Computed values

[PBE+U] EuIn2Ir4Ge4 (space group I-42m): atomic volume = 19.7 Å^3/atom
[r2SCAN+rVV10] WMo2VSe8 (space group P-6m2): DOS within ~0.4 eV of EF = 0.111 states/eV per atom, degree of spin polarisation around EF = -25.73 %, largest atomic spin magnetic moment = 1.086 μB
[PET-OMat-S (machine-learned potential)] Mg2Cd2Se3Te (space group Cm), +1.2% equibiaxial strain in (001): atomic volume = 30.3 Å^3/atom
[PET-MAD-S 1.6 (machine-learned potential)] GeBi2Te4, isolated sheet, +0.8% in-plane uniaxial strain perpendicular to the shortest lattice vector: total energy per atom referenced to zero strain = 0.313 meV/atom, in-plane uniaxial stress (+ tensile, − compressive) = 0.544 N/m